Relaxed structures from a DFT study of these cases:
- an S vacancy with added 2 H near the interface of amorphous HfO2 on monolayer WS2
- an S vacancy near the interface of amorphous HfO2 on monolayer WS2

They can include metastable forms and reference structures, such as a clean host or a free molecule. Learned potentials proposed many of the starting structures, and made any amorphous part.

A periodic cell (H10Hf46O96S31W16, charge +2), relaxed in r2SCAN+rVV10:
199
Lattice="12.6808 0 0 0 10.9819 0 0 0 19.6542" pbc="T T T"
S 1.334 1.343 1.53
S 7.644 1.344 1.52
S 4.479 1.369 1.486
S 6.045 4.115 1.518
S 9.257 4.091 1.538
S 12.444 4.097 1.546
S 10.848 6.842 1.519
S 7.65 6.863 1.53
S 2.91 9.63 1.528
S 12.445 9.606 1.53
S 10.846 1.356 1.568
S 2.927 4.114 1.552
S 1.348 6.857 1.551
S 4.478 6.878 1.572
S 6.083 9.633 1.553
S 9.256 9.619 1.559
W 12.44 0.435 3.121
W 2.933 0.471 3.078
W 6.038 0.481 3.08
W 9.231 0.457 3.114
W 1.358 3.172 3.116
W 4.496 3.162 3.076
W 7.635 3.182 3.077
W 10.848 3.196 3.115
W 2.922 5.938 3.135
W 6.073 5.943 3.105
W 9.242 5.94 3.081
W 12.438 5.937 3.1
W 1.344 8.692 3.109
W 4.497 8.727 3.115
W 7.652 8.691 3.107
W 10.86 8.675 3.082
H 4.502 1.367 4.076
S 6.06 4.077 4.646
S 9.229 4.11 4.648
S 10.828 6.841 4.638
S 9.262 9.575 4.631
S 1.367 1.349 4.665
S 7.603 1.379 4.662
S 10.823 1.361 4.672
S 2.953 4.063 4.682
S 12.442 4.112 4.669
S 1.336 6.856 4.683
S 4.511 6.879 4.681
S 7.664 6.855 4.659
S 12.435 9.576 4.658
S 2.933 9.651 4.671
S 6.063 9.655 4.676
H 9.05 10.122 6.732
H 11.19 7.436 7.112
O 2.471 2.025 7.204
H 9.045 3.428 7.183
O 12.071 2.588 7.318
O 11.884 10.666 7.285
H 6.298 5.446 7.446
O 12.107 7.519 7.401
O 9.14 10.831 7.379
Hf 10.731 1.217 7.598
O 1.594 4.778 7.603
O 6.703 6.326 7.55
O 3.631 6.656 7.593
O 5.331 3.906 7.765
O 4.305 9.805 7.832
O 8.959 2.825 7.942
O 1.903 9.784 7.976
Hf 3.093 0.529 8.329
O 5.168 1.112 8.25
Hf 1.05 2.865 8.335
Hf 3.6 4.768 8.251
O 11.034 4.982 8.375
Hf 12.648 9.298 8.435
O 7.563 9 8.487
Hf 0.116 5.835 8.584
Hf 6.58 2.614 8.659
Hf 3.258 8.227 8.655
Hf 5.975 10.23 8.86
O 1.302 7.522 9.08
O 7.497 0.707 9.271
O 1.027 1.133 9.306
Hf 7.2 7.068 9.263
O 9.112 6.444 9.431
O 10.693 8.86 9.428
Hf 9.095 10.08 9.434
O 10.483 0.73 9.489
O 3.002 3.214 9.547
O 7.468 4.421 9.56
Hf 9.601 4.414 9.63
O 5.288 8.094 9.59
O 0.658 4.279 9.948
O 3.661 5.608 10.123
O 3.15 0.2 10.332
O 0.44 9.708 10.386
O 5.942 2.569 10.526
O 12.171 6.561 10.455
O 11.139 3.208 10.592
O 3.057 8.307 10.802
O 5.779 10.599 10.792
O 8.432 8.559 10.865
O 8.564 2.691 11.042
Hf 10.2 7.369 10.955
O 6.506 6.251 11.097
Hf 1.146 0.535 11.203
Hf 0.885 7.93 11.202
Hf 4.616 6.961 11.321
O 8.875 10.953 11.344
Hf 7.099 1.097 11.43
Hf 10.312 1.598 11.355
Hf 2.865 4.044 11.386
O 10.242 5.352 11.405
Hf 6.831 4.197 11.549
Hf 12.186 4.702 11.643
Hf 4.023 10.188 11.853
O 1.495 5.53 11.969
O 1.754 2.346 12.08
O 4.846 4.35 12.234
O 11.629 8.283 12.152
O 12.035 0.783 12.261
O 5.251 8.613 12.489
O 2.07 10.286 12.518
Hf 8.255 9.327 12.775
O 6.833 2.482 13.049
O 9.27 7.426 13.016
O 4.512 0.629 13.072
O 8.177 4.728 13.053
O 1.506 7.937 13.069
O 3.759 6.588 13.188
O 7.123 10.91 13.192
O 9.796 1.727 13.339
O 12.29 3.623 13.389
O 9.942 9.86 13.571
O 2.76 4.072 13.655
O 12.193 6.196 13.678
Hf 1.784 6.12 14.007
Hf 1.318 2.635 14.123
Hf 11.065 7.981 14.074
Hf 11.155 0.394 14.188
O 6.027 5.999 14.219
Hf 8.533 3.073 14.273
Hf 5.04 7.802 14.342
Hf 5.884 0.933 14.431
Hf 4.623 4.532 14.393
Hf 8.058 6.328 14.417
O 7.195 8.371 14.432
Hf 1.622 9.502 14.406
O 12.254 9.626 14.607
O 1.74 0.597 14.697
O 3.591 9.168 14.863
O 4.79 2.574 15.113
Hf 11.562 4.827 15.18
O 9.997 6.219 15.162
O 0.939 4.606 15.335
O 12.451 1.791 15.363
O 1.406 7.583 15.411
O 7.528 1.828 15.533
O 10.181 3.31 15.495
O 7.824 4.562 15.548
O 3.432 5.836 15.504
O 5.751 10.411 15.759
O 10.149 0.588 15.889
O 9.89 8.766 15.943
O 2.287 2.666 16.112
O 11.995 6.612 16.421
O 5.277 7.864 16.373
O 7.857 6.967 16.516
O 5.285 4.521 16.637
Hf 7.117 8.935 16.614
Hf 1.311 0.767 16.731
O 1.683 9.731 16.683
Hf 3.936 9.566 16.869
Hf 4.166 2.569 17.036
Hf 11.274 2.153 17.053
Hf 10.168 7.127 17.135
O 11.836 4.154 17.184
O 3.4 0.613 17.305
Hf 1.222 4.067 17.3
Hf 0.847 7.786 17.264
O 8.08 10.571 17.345
O 12.094 0.172 17.445
Hf 7.937 1.596 17.445
Hf 7.186 5.102 17.351
Hf 10.308 10.181 17.401
Hf 3.814 6.048 17.459
O 3.098 7.966 17.824
O 1.639 5.984 17.889
O 0.583 2.277 18.019
O 11.618 8.512 17.957
O 5.825 1.677 18.106
O 3.248 4.045 18.074
O 9.788 1.453 18.246
O 7.668 3.435 18.238
O 9.182 5.628 18.221
O 5.693 9.402 18.196
O 8.988 8.509 18.311
O 5.677 6.172 18.535
H 9.585 4.854 18.631
H 5.94 10.212 18.661
H 6.049 2.361 18.765
H 5.838 7.047 18.914
H 8.848 8.351 19.249

A periodic cell (H10Hf46O96S31W16, charge -2), relaxed in r2SCAN+rVV10:
199
Lattice="12.6808 0 0 0 10.9819 0 0 0 19.6542" pbc="T T T"
S 4.476 1.43 1.534
S 7.695 1.447 1.459
S 1.319 1.464 1.509
S 10.87 1.458 1.53
S 2.921 4.18 1.536
S 6.119 4.201 1.476
S 9.297 4.177 1.512
S 12.469 4.177 1.525
S 1.363 6.917 1.513
S 4.498 6.945 1.546
S 7.683 6.936 1.488
S 10.876 6.918 1.48
S 2.947 9.65 1.488
S 6.096 9.681 1.512
S 9.281 9.701 1.5
S 12.47 9.689 1.486
W 6.115 0.541 3.029
W 4.561 3.285 3.038
W 7.675 3.27 3.033
W 9.277 6.026 3.049
W 7.673 8.765 3.049
W 10.883 8.757 3.029
W 2.868 0.497 3.087
W 9.257 0.547 3.052
W 12.446 0.522 3.08
W 1.357 3.261 3.111
W 10.875 3.288 3.093
W 2.934 5.994 3.095
W 6.114 6.011 3.061
W 12.454 6.015 3.072
W 1.367 8.75 3.061
W 4.525 8.782 3.085
H 5.179 1.845 4.032
H 3.781 1.068 4.383
S 7.652 1.445 4.63
S 10.825 1.435 4.646
S 6.11 4.18 4.632
S 9.25 4.194 4.618
S 1.358 6.925 4.647
S 4.537 6.931 4.63
S 7.691 6.943 4.617
S 10.849 6.938 4.601
S 12.455 9.648 4.602
S 6.092 9.744 4.64
S 9.277 9.661 4.563
S 1.322 1.421 4.656
S 3.005 4.125 4.661
S 12.454 4.205 4.658
S 2.931 9.665 4.652
H 8.952 10.113 6.664
H 11.377 7.432 6.819
H 8.95 3.39 7.147
O 2.489 2.043 7.275
O 11.89 10.665 7.315
O 12.023 2.576 7.403
H 6.274 5.426 7.379
O 12.156 7.503 7.39
O 9.132 10.742 7.376
Hf 10.688 1.188 7.512
O 1.563 4.748 7.643
O 6.675 6.288 7.578
O 3.625 6.6 7.651
O 5.312 3.855 7.812
O 8.895 2.82 7.936
O 4.287 9.767 7.854
O 1.889 9.754 8.008
Hf 3.082 0.501 8.334
O 5.152 1.073 8.276
Hf 3.572 4.705 8.257
Hf 1.024 2.839 8.368
O 10.997 4.97 8.381
Hf 12.636 9.275 8.428
O 7.542 8.946 8.507
Hf 0.085 5.81 8.581
Hf 6.573 2.577 8.662
Hf 3.24 8.191 8.663
Hf 5.962 10.187 8.858
O 1.288 7.481 9.107
O 7.477 0.657 9.266
O 1.028 1.095 9.325
Hf 7.176 7.011 9.279
O 10.415 0.728 9.433
O 9.092 6.414 9.444
O 10.688 8.834 9.444
Hf 9.08 10.041 9.411
O 2.973 3.189 9.605
O 7.444 4.403 9.586
Hf 9.578 4.382 9.626
O 5.275 8.054 9.604
O 0.596 4.245 9.95
O 3.67 5.553 10.156
O 3.155 0.17 10.343
O 0.431 9.68 10.391
O 5.932 2.523 10.536
O 12.155 6.529 10.463
O 11.101 3.182 10.602
O 3.044 8.277 10.803
O 5.774 10.548 10.796
O 8.419 8.52 10.875
O 8.536 2.64 11.02
Hf 10.186 7.338 10.963
O 6.486 6.212 11.129
Hf 1.153 0.507 11.214
Hf 0.861 7.906 11.205
Hf 10.288 1.551 11.322
Hf 4.598 6.937 11.328
O 8.855 10.911 11.331
Hf 7.083 1.051 11.441
Hf 2.893 4.006 11.441
O 10.225 5.322 11.407
Hf 6.818 4.147 11.574
Hf 12.168 4.667 11.655
Hf 4.02 10.16 11.872
O 1.484 5.463 11.986
O 1.768 2.297 12.111
O 12.021 0.749 12.211
O 11.616 8.244 12.155
O 4.848 4.265 12.278
O 5.232 8.583 12.505
O 2.064 10.236 12.52
Hf 8.237 9.28 12.783
O 9.261 7.379 13.015
O 4.53 0.599 13.075
O 6.835 2.426 13.057
O 8.177 4.664 13.052
O 1.493 7.886 13.068
O 3.737 6.551 13.172
O 7.124 10.869 13.208
O 9.786 1.69 13.309
O 12.29 3.58 13.388
O 9.934 9.819 13.54
O 2.759 4.031 13.692
O 12.175 6.151 13.682
Hf 1.772 6.075 14.021
Hf 11.038 7.934 14.092
Hf 11.158 0.358 14.157
Hf 1.312 2.596 14.161
O 6.008 5.949 14.2
Hf 8.515 3.006 14.31
Hf 8.042 6.275 14.414
Hf 5.02 7.749 14.36
O 7.178 8.305 14.42
Hf 1.595 9.449 14.414
Hf 5.886 0.879 14.48
Hf 4.62 4.472 14.461
O 12.236 9.584 14.569
O 1.7 0.544 14.685
O 3.547 9.092 14.865
O 4.768 2.501 15.136
Hf 11.549 4.776 15.2
O 9.983 6.161 15.159
O 0.927 4.564 15.349
O 12.423 1.76 15.359
O 1.348 7.533 15.411
O 10.172 3.264 15.475
O 7.795 4.522 15.526
O 3.421 5.824 15.498
O 7.509 1.781 15.571
O 5.696 10.282 15.692
O 10.166 0.531 15.825
O 9.912 8.698 15.896
O 2.248 2.599 16.123
O 11.972 6.548 16.441
O 5.234 7.782 16.38
O 7.845 6.913 16.492
O 5.28 4.504 16.593
Hf 7.075 8.869 16.638
Hf 1.271 0.724 16.735
O 1.632 9.674 16.666
Hf 3.895 9.513 16.878
Hf 11.204 2.085 17.06
Hf 4.221 2.473 17.11
Hf 10.155 7.108 17.142
O 11.811 4.086 17.177
O 8.067 10.517 17.156
O 3.335 0.535 17.299
Hf 1.214 3.988 17.322
Hf 0.816 7.732 17.283
O 12.059 0.119 17.41
Hf 7.198 5.058 17.358
Hf 10.242 10.18 17.386
Hf 3.799 5.995 17.475
Hf 7.723 1.536 17.555
O 3.048 7.913 17.807
O 5.779 1.595 17.923
O 1.614 5.927 17.864
O 0.527 2.212 18.017
O 11.58 8.468 17.95
O 7.857 3.423 18.129
O 3.237 4.008 18.051
O 9.739 1.246 18.205
O 5.643 9.379 18.162
O 9.149 5.661 18.25
O 8.917 8.507 18.264
O 5.664 6.053 18.517
H 5.841 10.129 18.739
H 9.505 4.931 18.774
H 8.79 8.368 19.21
H 5.791 6.662 19.257

A periodic cell (H10Hf46O96S31W16, charge +2), relaxed in r2SCAN+rVV10:
199
Lattice="12.6808 0 0 0 10.9819 0 0 0 19.6542" pbc="T T T"
S 4.379 1.46 1.371
S 1.214 1.432 1.476
S 7.539 1.437 1.472
S 10.726 1.455 1.541
S 2.812 4.201 1.475
S 5.947 4.193 1.458
S 9.15 4.184 1.514
S 12.308 4.193 1.498
S 10.726 6.934 1.488
S 1.222 6.95 1.487
S 4.37 6.96 1.498
S 7.548 6.951 1.488
S 2.799 9.72 1.451
S 5.975 9.726 1.487
S 9.14 9.717 1.518
S 12.318 9.7 1.481
W 2.871 0.576 2.981
W 5.893 0.587 2.998
W 4.384 3.213 2.983
W 1.238 3.278 3.039
W 7.524 3.272 3.034
W 5.955 6.026 3.042
W 1.232 8.788 3.041
W 4.384 8.812 3.036
W 10.741 8.768 3.042
W 9.114 0.548 3.08
W 12.318 0.52 3.075
W 10.734 3.288 3.092
W 2.81 6.028 3.056
W 9.126 6.03 3.054
W 12.325 6.03 3.056
W 7.534 8.784 3.054
S 1.288 1.444 4.56
S 7.449 1.467 4.609
S 2.854 4.139 4.592
S 5.922 4.145 4.578
S 9.107 4.199 4.622
S 12.344 4.207 4.626
S 7.531 6.947 4.61
S 10.718 6.936 4.602
S 1.24 6.951 4.618
S 4.39 6.968 4.605
S 9.133 9.662 4.588
S 12.331 9.659 4.604
S 2.841 9.765 4.588
S 5.924 9.765 4.603
S 10.71 1.444 4.653
H 2.201 1.914 6.342
H 9 10.132 6.697
H 11.263 7.372 6.975
H 5.079 1.282 7.141
O 2.558 2.043 7.241
H 9.066 3.445 7.19
O 11.947 10.651 7.311
O 12.156 2.537 7.409
H 6.334 5.436 7.383
O 12.127 7.474 7.397
O 9.184 10.781 7.387
Hf 10.769 1.185 7.551
O 6.75 6.292 7.57
O 3.685 6.562 7.649
O 1.633 4.703 7.682
O 5.408 3.818 7.821
O 4.292 9.794 7.917
O 8.989 2.853 7.959
O 1.898 9.72 7.987
O 5.201 1.116 8.089
Hf 3.662 4.682 8.306
Hf 2.968 0.376 8.439
O 11.078 4.94 8.379
O 7.598 8.938 8.504
Hf 12.609 9.236 8.454
Hf 1.013 2.911 8.56
Hf 0.138 5.829 8.591
Hf 6.791 2.703 8.734
Hf 3.287 8.143 8.673
Hf 6.022 10.108 8.877
O 1.332 7.487 9.078
O 7.451 0.666 9.234
O 1.102 1.056 9.315
Hf 7.254 6.972 9.3
O 9.189 6.438 9.44
O 10.729 8.858 9.443
Hf 9.12 10.059 9.429
O 10.481 0.73 9.452
O 2.988 3.134 9.583
O 7.517 4.477 9.591
O 5.34 8.046 9.584
Hf 9.673 4.413 9.667
O 0.615 4.269 9.994
O 3.754 5.499 10.175
O 3.214 0.137 10.363
O 0.486 9.674 10.381
O 5.971 2.558 10.513
O 12.209 6.548 10.462
O 11.158 3.196 10.642
O 3.096 8.238 10.79
O 5.79 10.549 10.778
O 8.556 2.645 10.946
O 8.47 8.533 10.877
Hf 10.241 7.359 10.997
O 6.542 6.216 11.148
Hf 0.915 7.907 11.222
Hf 1.168 0.483 11.266
Hf 10.317 1.565 11.345
O 8.869 10.938 11.32
Hf 7.09 1.055 11.449
O 10.281 5.347 11.436
Hf 4.652 6.929 11.353
Hf 2.969 3.967 11.492
Hf 6.87 4.162 11.624
Hf 12.216 4.695 11.746
Hf 4.082 10.153 11.935
O 1.56 5.428 11.998
O 1.82 2.277 12.106
O 12.053 0.736 12.21
O 11.678 8.259 12.165
O 4.911 4.257 12.306
O 5.291 8.577 12.505
O 2.106 10.221 12.52
Hf 8.281 9.285 12.798
O 4.607 0.65 13.037
O 6.901 2.439 13.046
O 9.317 7.389 13.024
O 8.243 4.668 13.063
O 1.542 7.872 13.076
O 3.794 6.549 13.178
O 7.156 10.87 13.199
O 9.828 1.703 13.311
O 12.341 3.547 13.412
O 9.979 9.828 13.543
O 12.216 6.119 13.647
O 2.83 4.005 13.7
Hf 1.842 6.065 14.036
Hf 11.091 7.936 14.108
Hf 11.199 0.361 14.18
Hf 1.375 2.579 14.19
O 6.065 5.941 14.213
Hf 8.577 3.019 14.333
Hf 8.098 6.284 14.434
Hf 5.08 7.742 14.377
O 7.227 8.309 14.426
Hf 1.638 9.436 14.434
Hf 5.943 0.885 14.494
Hf 4.685 4.46 14.501
O 12.281 9.591 14.58
O 1.76 0.535 14.693
O 3.608 9.104 14.84
O 4.827 2.49 15.168
Hf 11.605 4.771 15.215
O 10.037 6.157 15.163
O 12.484 1.75 15.386
O 0.986 4.556 15.352
O 1.415 7.523 15.415
O 10.227 3.26 15.499
O 7.845 4.526 15.544
O 3.478 5.814 15.509
O 7.559 1.78 15.562
O 5.749 10.285 15.685
O 10.212 0.538 15.847
O 9.971 8.702 15.905
O 2.309 2.589 16.142
O 12.028 6.562 16.411
O 5.284 7.786 16.396
O 7.896 6.926 16.506
O 5.331 4.5 16.63
Hf 7.128 8.887 16.631
O 1.683 9.664 16.666
Hf 1.321 0.715 16.753
Hf 3.939 9.505 16.873
Hf 11.264 2.087 17.082
Hf 4.277 2.448 17.14
Hf 10.212 7.103 17.143
O 11.871 4.093 17.195
O 8.122 10.521 17.184
O 3.383 0.522 17.33
Hf 1.274 3.982 17.329
Hf 0.868 7.724 17.288
O 12.11 0.117 17.442
Hf 7.242 5.069 17.369
Hf 10.297 10.174 17.394
Hf 7.791 1.55 17.54
Hf 3.848 5.988 17.488
O 3.107 7.913 17.831
O 5.846 1.548 17.945
O 1.668 5.921 17.886
O 0.587 2.212 18.045
O 11.644 8.447 17.973
O 3.297 3.994 18.084
O 9.786 1.266 18.232
O 7.863 3.431 18.177
O 5.692 9.442 18.161
O 9.209 5.653 18.259
O 8.991 8.505 18.282
O 5.713 6.098 18.546
H 5.878 10.321 18.53
H 9.587 4.868 18.673
H 5.88 6.901 19.055
H 8.87 8.326 19.22

A periodic cell (H10Hf46O96S31W16, charge +2), relaxed in r2SCAN+rVV10:
199
Lattice="12.6808 0 0 0 10.9819 0 0 0 19.6542" pbc="T T T"
S 4.365 1.493 1.363
S 2.782 9.756 1.442
S 1.196 1.468 1.469
S 7.526 1.47 1.472
S 10.708 1.492 1.543
S 2.794 4.234 1.466
S 5.935 4.225 1.452
S 9.137 4.219 1.517
S 12.288 4.227 1.496
S 1.203 6.985 1.478
S 4.354 6.998 1.485
S 7.537 6.988 1.492
S 10.707 6.967 1.489
S 12.297 9.735 1.475
S 5.963 9.764 1.485
S 9.121 9.754 1.518
W 2.853 0.612 2.972
W 5.876 0.623 2.996
W 4.367 3.246 2.973
W 1.223 3.313 3.034
W 7.51 3.305 3.033
W 2.794 6.064 3.043
W 5.937 6.061 3.032
W 1.215 8.822 3.032
W 4.367 8.849 3.027
W 10.723 8.804 3.04
W 9.099 0.584 3.083
W 12.302 0.554 3.071
W 10.719 3.322 3.096
W 9.111 6.063 3.06
W 12.31 6.065 3.052
W 7.515 8.821 3.058
S 1.272 1.479 4.554
S 7.432 1.5 4.61
S 2.84 4.177 4.583
S 5.904 4.183 4.564
S 9.09 4.229 4.626
S 12.333 4.243 4.625
S 1.228 6.987 4.608
S 4.372 7.005 4.592
S 7.506 6.977 4.615
S 10.707 6.973 4.603
S 9.116 9.698 4.588
S 12.316 9.693 4.597
S 2.823 9.801 4.58
S 5.902 9.802 4.6
S 10.701 1.476 4.66
H 2.305 1.853 6.289
H 9.065 10.146 6.685
H 11.372 7.39 6.912
O 2.667 2.043 7.174
H 4.792 2.775 7.233
H 9.086 3.327 7.168
O 12.025 10.66 7.302
O 12.241 2.552 7.442
O 12.213 7.474 7.382
O 9.265 10.762 7.4
H 6.442 5.315 7.516
O 3.489 6.76 7.522
Hf 10.852 1.188 7.586
O 5.293 3.533 7.588
O 1.731 4.79 7.701
O 4.338 9.745 7.898
O 9.056 2.764 7.961
O 5.985 6.005 8.01
O 1.955 9.759 8.053
Hf 3.77 4.946 8.238
O 5.236 1.023 8.289
Hf 3.174 0.422 8.419
O 11.1 4.951 8.416
Hf 1.169 2.931 8.503
O 7.587 8.903 8.472
Hf 12.679 9.25 8.461
Hf 0.165 5.837 8.601
Hf 6.76 2.432 8.763
Hf 3.264 8.207 8.755
Hf 6.018 10.12 8.92
O 1.307 7.517 9.145
O 7.56 0.611 9.265
O 1.251 1.123 9.322
O 9.072 6.367 9.396
Hf 7.168 7.005 9.353
O 10.742 8.786 9.417
Hf 9.15 10.008 9.413
O 10.549 0.666 9.471
O 3.138 3.255 9.483
O 7.467 4.316 9.527
Hf 9.645 4.351 9.634
O 5.326 8.086 9.66
O 0.722 4.227 10.018
O 3.676 5.678 10.084
O 3.277 0.09 10.363
O 0.476 9.696 10.402
O 12.2 6.505 10.469
O 5.987 2.468 10.558
O 11.175 3.174 10.611
O 8.444 8.486 10.845
O 3.094 8.238 10.903
O 5.88 10.531 10.852
O 8.591 2.604 10.973
Hf 10.217 7.309 10.956
O 6.567 6.212 11.14
Hf 1.224 0.481 11.244
Hf 0.882 7.902 11.25
Hf 10.366 1.534 11.34
O 8.919 10.88 11.328
Hf 2.884 4.013 11.385
O 10.25 5.307 11.392
Hf 4.64 6.879 11.437
Hf 7.159 1.03 11.524
Hf 6.85 4.134 11.573
Hf 12.207 4.677 11.712
Hf 4.113 10.109 11.93
O 1.546 5.5 11.983
O 1.847 2.305 12.062
O 11.63 8.236 12.133
O 12.102 0.747 12.225
O 4.857 4.417 12.163
O 5.349 8.546 12.514
O 2.137 10.242 12.538
Hf 8.289 9.263 12.789
O 8.21 4.66 13.038
O 9.301 7.368 12.999
O 4.623 0.582 13.086
O 6.86 2.455 13.055
O 1.488 7.893 13.105
O 9.828 1.679 13.301
O 3.775 6.602 13.268
O 7.229 10.883 13.271
O 12.35 3.548 13.383
O 9.985 9.803 13.547
O 2.832 4.022 13.647
O 12.197 6.114 13.633
Hf 1.827 6.073 14.043
Hf 11.082 7.931 14.095
Hf 11.21 0.349 14.175
Hf 1.386 2.588 14.165
O 6.048 5.955 14.208
Hf 8.573 3.015 14.311
Hf 8.092 6.268 14.419
Hf 5.115 7.79 14.41
O 7.255 8.304 14.445
Hf 1.647 9.449 14.439
Hf 5.938 0.87 14.523
Hf 4.662 4.481 14.489
O 12.283 9.577 14.578
O 1.764 0.547 14.692
O 3.61 9.105 14.862
O 4.829 2.506 15.149
Hf 11.598 4.771 15.198
O 10.03 6.161 15.152
O 0.976 4.548 15.328
O 12.487 1.758 15.368
O 1.442 7.522 15.432
O 10.225 3.261 15.476
O 7.847 4.519 15.531
O 3.43 5.736 15.548
O 7.572 1.784 15.559
O 5.758 10.237 15.683
O 10.222 0.534 15.841
O 9.964 8.702 15.909
O 2.32 2.603 16.122
O 12.028 6.57 16.393
O 5.283 7.763 16.427
O 7.899 6.913 16.508
O 5.333 4.5 16.623
Hf 1.331 0.726 16.744
Hf 7.147 8.877 16.656
O 1.685 9.671 16.674
Hf 3.938 9.502 16.892
Hf 11.271 2.09 17.066
Hf 4.281 2.465 17.125
Hf 10.212 7.1 17.135
O 11.871 4.098 17.177
O 8.13 10.522 17.19
O 3.391 0.53 17.318
Hf 1.278 3.992 17.31
Hf 0.868 7.726 17.292
O 12.118 0.123 17.434
Hf 7.244 5.063 17.361
Hf 10.307 10.175 17.39
Hf 7.803 1.555 17.532
Hf 3.848 5.985 17.5
O 3.103 7.912 17.846
O 5.851 1.544 17.911
O 1.659 5.921 17.896
O 0.594 2.224 18.029
O 11.64 8.447 17.973
O 3.297 3.992 18.091
O 9.798 1.272 18.223
O 7.866 3.431 18.18
O 5.699 9.45 18.171
O 9.215 5.648 18.255
O 8.982 8.499 18.282
H 5.885 10.336 18.523
O 5.72 6.073 18.557
H 9.594 4.862 18.668
H 5.892 6.867 19.078
H 8.86 8.309 19.217
